Computed values

AM05 gives Sn4Sb3As (space group Pm-3m) a computed energy band gap of 0.0 eV.